Q: What does PBEsol give for amorphous Sc2Al (melt-quenched) (remark: a learned potential made the glass)?
A: The minimum Al–Al interatomic distance is 2.50 Å, the minimum Al–Sc interatomic distance is 2.66 Å and the minimum Sc–Sc interatomic distance is 2.70 Å.

Q: What does PBEsol give for a-Ta<sub>36</sub>Al<sub>24</sub>C<sub>40</sub> (liquid-quenched) (remark: some light atoms bonded to each other; a learned potential made the glass)?
A: The minimum Al–Al interatomic distance is 2.48 Å, the minimum Al–Ta interatomic distance is 2.60 Å, the minimum Al–C interatomic distance is 1.91 Å, the minimum Ta–Ta interatomic distance is 2.67 Å, the minimum Ta–C interatomic distance is 2.01 Å and the minimum C–C interatomic distance is 1.37 Å.

Q: What does PBEsol give for random substitution of silicon by aluminum in orthorhombic TiSi<sub>2</sub> in Fddd, #70 (4% of Si sites, equivalent to 2.9 per 100 total lattice sites)?
A: The shortest Al–Al distance is 2.61 Å, the shortest Al–Ti distance is 2.59 Å, the shortest Al–Si distance is 2.52 Å, the shortest Ti–Ti distance is 3.07 Å, the shortest Ti–Si distance is 2.49 Å and the shortest Si–Si distance is 2.49 Å.

Q: What does PBEsol give for a-Ti<sub>36</sub>Al<sub>24</sub>N<sub>40</sub> (liquid-quenched) (remark: a learned potential made the glass)?
A: The minimum Al–Al interatomic distance is 2.45 Å, the minimum Al–Ti interatomic distance is 2.45 Å, the minimum Al–N interatomic distance is 1.76 Å, the minimum Ti–Ti interatomic distance is 2.49 Å, the minimum Ti–N interatomic distance is 1.86 Å and the minimum N–N interatomic distance is 2.45 Å.

Q: What does PBEsol give for a-Ti<sub>36</sub>Al<sub>24</sub>O<sub>40</sub> (liquid-quenched) (remark: its elements have begun to separate, so it may depend on the cell's size; not fully relaxed; a learned potential made the glass)?
A: The minimum Al–Al interatomic distance is 2.46 Å, the minimum Al–Ti interatomic distance is 2.50 Å, the minimum Al–O interatomic distance is 1.72 Å, the minimum Ti–Ti interatomic distance is 2.54 Å, the minimum Ti–O interatomic distance is 1.78 Å and the minimum O–O interatomic distance is 2.33 Å.